{"formula": "C4H5IN4O2", "sg": "P-1", "xc": "r²SCAN+rVV10", "mean Bader atomic volume of carbon [Å³]": 8.8, "mean Bader atomic volume of hydrogen [Å³]": 6.3, "mean Bader atomic volume of oxygen [Å³]": 15.8, "mean Bader atomic volume of nitrogen [Å³]": 10.6, "mean Bader atomic volume of iodine [Å³]": 42.0}